Calculated properties

Formula & Space group & Case & Functional & Result \\
\hline
CoNiSi$_4$ & No. 123 & -2.4% strain along the [100] axis, no transverse cell relaxation & GGA-PBEsol & density of electronic states g(E) within roughly 0.2 eV on either side of the Fermi level 0.172 states/eV per atom; strain energy 8.018 meV atom⁻¹; applied uniaxial stress (σ > 0 for tension) -8.252 GPa \\
B2 RuAl & No. 221 & ε$_{biax}$ = +3% in the (001) plane, all other strains zero & GGA-PBE & density of electronic states g(E) within roughly 0.2 eV on either side of the Fermi level 0.868 states/eV per atom; ⟨v$_F$⟩ 5.124 10⁵ m/s; strain energy 33.00 meV atom⁻¹; average in-plane stress (tensile positive) 11.99 GPa \\
HfVSe2Te2 & - & sheet, -2% uniaxial strain along a shortest lattice vector & GGA-PBE & density of electronic states g(E) within roughly 0.2 eV on either side of the Fermi level 0.482 states/eV per atom; spin polarization near the Fermi level 63.16 %; largest single-site spin moment (m$_{max}$) 1.406 Bohr magnetons; strain energy 2.433 meV atom⁻¹; 2D uniaxial stress σ (positive in tension) -1.008 N/m \\
IrNi3Si2 & P-3m1 & - & WC & density of electronic states g(E) within roughly 0.2 eV on either side of the Fermi level 0.405 states/eV per atom \\
NbTe$_2$ & No. 160 & - & DFT-LDA & density of electronic states g(E) within roughly 0.2 eV on either side of the Fermi level 0.889 states/eV per atom; ⟨v$_F$⟩ 2.543 10⁵ m/s \\
AgCu$_4$Al$_5$ & No. 12 & +3.6% [010] uniaxial strain & r²SCAN & density of electronic states g(E) within roughly 0.2 eV on either side of the Fermi level 0.203 states/eV per atom; strain energy 9.443 meV atom⁻¹; applied uniaxial stress (σ > 0 for tension) 5.844 GPa \\
InVSi$_2$S$_2$ & No. 99 & - & GGA-PBEsol & density of electronic states g(E) within roughly 0.2 eV on either side of the Fermi level 0.481 states/eV per atom; spin polarization near the Fermi level 45.86 %; largest single-site spin moment (m$_{max}$) 0.721 Bohr magnetons \\
L12 Pd$_3$Au & No. 221 & -1% isotropic strain within the (110) plane & RPBE & density of electronic states g(E) within roughly 0.2 eV on either side of the Fermi level 1.276 states/eV per atom \\
AgGaC & No. 216 & - & r²SCAN & density of electronic states g(E) within roughly 0.2 eV on either side of the Fermi level 0.168 states/eV per atom; ⟨v$_F$⟩ 6.624 10⁵ m/s \\
NbWSe$_4$ & No. 187 & - & GGA-PBE & density of electronic states g(E) within roughly 0.2 eV on either side of the Fermi level 0.478 states/eV per atom \\
VNbC$_2$ & No. 123 & - & revTPSS & density of electronic states g(E) within roughly 0.2 eV on either side of the Fermi level 0.503 states/eV per atom; ⟨v$_F$⟩ 5.181 10⁵ m/s \\
PdAg$_4$Cd$_2$In & No. 166 & under an applied pressure of 1.5 GPa & GGA-PBE & density of electronic states g(E) within roughly 0.2 eV on either side of the Fermi level 0.288 states/eV per atom \\
PtPdNi$_2$ & No. 160 & - & DFT-LDA & density of electronic states g(E) within roughly 0.2 eV on either side of the Fermi level 1.618 states/eV per atom; ⟨v$_F$⟩ 2.684 10⁵ m/s; spin polarization near the Fermi level -62.47 %; largest single-site spin moment (m$_{max}$) 0.794 Bohr magnetons \\
Cu$_2$NF & No. 115 & ε$_{biax}$ = +3% in the (001) plane, all other strains zero & GGA-PBE & density of electronic states g(E) within roughly 0.2 eV on either side of the Fermi level 0.365 states/eV per atom; ⟨v$_F$⟩ 3.264 10⁵ m/s; average in-plane stress (tensile positive) 5.281 GPa \\
ReRh & No. 123 & +1% [110] uniaxial strain & vdW-DF-C09 & density of electronic states g(E) within roughly 0.2 eV on either side of the Fermi level 0.938 states/eV per atom; ⟨v$_F$⟩ 5.182 10⁵ m/s; strain energy 1.654 meV atom⁻¹; applied uniaxial stress (σ > 0 for tension) 3.614 GPa \\
C15 NbCr2 & Fd-3m & +3% biaxial strain in the (001) plane, other dimensions held & WC & density of electronic states g(E) within roughly 0.2 eV on either side of the Fermi level 1.150 states/eV per atom \\